With r2SCAN, we obtain for the neutral Rh vacancy (V_Rh) in PtRh (#129) (32-atom supercell) a density of states within about 0.4 eV of the Fermi level of 1.359 states/eV per atom.